Calculated properties

DD-RSH-CAM run on C6H2B2Cl2O4 (P-1), at a pressure of 1 GPa finished: calculated smallest direct gap = 6.201 eV
CAM-B3LYP run on SrTiN2O8 (C2/c), -3.6% isotropic strain within the (100) plane finished: calculated smallest direct gap = 7.050 eV
DD-r²SCANH run on Mg2PbZnS4 (P3m1), lattice parameters set to Mg2HgZnS4 values finished: calculated smallest direct gap = 2.922 eV
DFT (PBEsol) run on SrCaMg4O6 (C2/m), +1% isotropic strain within the (001) plane finished: calculated smallest direct gap = 3.213 eV
HSE06 hybrid DFT run on BaS (P63/mmc), +6.75% shear strain between [0001] and [11-20] finished: calculated smallest direct gap = 3.171 eV, energy relative to the unstrained cell = 10.75 meV/atom, shear stress = 1.562 GPa [expt.: unstrained BaS (NaCl structure, Fm-3m): smallest direct gap 3.94 eV (2 K, at X)]
DD-r²SCANH run on C6H14P4O4Te2 (P-1), +1.2% isotropic strain within the (001) plane finished: calculated smallest direct gap = 1.820 eV
HSE06 hybrid DFT run on NaAgI6 (P-1) finished: calculated smallest direct gap = 0.877 eV
HSE06@PBE run on Al8PAs3Sb4 (C2), uniaxial strain ε = -0.75% along [010] finished: calculated smallest direct gap = 1.742 eV
optB88-vdW run on Pb5Se4Te (P3m1) finished: calculated smallest direct gap = 0.800 eV
HSE06+D3(BJ) run on ZrPtS3Se (Cm) finished: calculated smallest direct gap = 1.495 eV
HSE06 hybrid DFT run on Ba2ZnO3 (Immm) finished: calculated smallest direct gap = 2.179 eV, hole mass (harmonic mean over directions) = 1.534 m_e
PBE0-1/3 run on Ta4Ir5P5 (I-4), at a pressure of 4 GPa finished: calculated smallest direct gap = 2.976 eV